{"compound": "Y8Si5C", "space_group": "I-4, no. 82", "system": "+2.4% equibiaxial strain in (001)", "method": "DFT-PBEsol", "calculated band gap [eV]": 0.00}
{"compound": "VMoSe3Te", "space_group": "P3m1, no. 156", "method": "r2SCAN+D3(BJ)", "magnetic moment [μB per atom]": 0.17}
{"compound": "Al3GaS6", "space_group": "P1, no. 1", "method": "r2SCAN+D3(BJ)-ATM", "mean electronic relative permittivity": 4.727, "long-wavelength refractive index (mean over directions)": 2.174}
{"compound": "HfNbSiN", "space_group": "R3m", "method": "DFT-PBEsol", "bulk modulus [GPa]": 192}
{"compound": "Sr2As2O2S3", "space_group": "C2/m, no. 12", "method": "DFT-PBEsol", "bulk modulus [GPa]": 46}
{"compound": "LaYMn2Os2P4", "space_group": "C222, no. 21", "method": "DFT-HSE06", "density of states within about 0.2 eV of the Fermi level [states/eV per atom]": 0.339, "shear modulus (Hill average) [GPa]": 102.9, "Young's modulus (Hill average) [GPa]": 248.1, "Poisson's ratio (Hill average)": 0.206, "longitudinal speed of sound in a polycrystal [km/s]": 5.576, "transverse speed of sound in a polycrystal [km/s]": 3.394}
{"compound": "CaZrHf2O7", "space_group": "C2, no. 5", "method": "PET-MAD-S 1.6 (machine-learned potential)", "remark": "without LO-TO splitting", "highest zone-center phonon [cm⁻¹]": 843}
{"compound": "Sr2CaGaN3", "space_group": "P4/mmm, no. 123", "system": "applied [110]–[001] shear of +1.8%", "method": "r2SCAN0", "calculated smallest direct gap [eV]": 1.222, "energy relative to the unstrained cell [meV/atom]": 0.547, "shear stress [GPa]": 0.529}
{"compound": "TaNbCN", "space_group": "Pmn2_1, no. 31", "method": "DFT-PBEsol", "lowest optical phonon at the zone centre (negative if imaginary) [cm⁻¹]": 145.6, "electron-phonon coupling constant λ": 0.422, "electrons' mean free path at 300 K [nm]": 6.700}
{"compound": "NiO2F", "space_group": "C222_1, no. 20", "method": "DFT-PBEsol", "elastic Debye temperature [K]": 480.5}
{"compound": "Cd2Hg3S3Se2", "space_group": "Imm2, no. 44", "system": "-2.4% equibiaxial strain in (001)", "method": "Stillinger-Weber (force field)", "lowest optical phonon at the zone centre (negative if imaginary) [cm⁻¹]": 43.31}
{"compound": "FrNa2AsSe4", "space_group": "I-42m, no. 121", "system": "lattice parameters set to FrNa2AsS4 values", "method": "M06-SX", "calculated band gap [eV]": 2.52}
{"compound": "BaZnCu", "space_group": "P-6m2, no. 187", "method": "BLYP", "calculated band gap [eV]": 0.00}
{"compound": "NaBaAs", "space_group": "P4/nmm, no. 129", "method": "DFT-PBEsol", "elastic Debye temperature [K]": 222.8}
{"compound": "KRhTe2", "space_group": "P-3m1, no. 164", "method": "DFT-r2SCAN", "formation energy [eV per atom]": -0.75}
{"compound": "HfV2SiC4", "space_group": "P3m1, no. 156", "system": "lattice parameters set to HfCr2SiC4 values", "method": "WC", "density of states within about 0.2 eV of the Fermi level [states/eV per atom]": 0.619}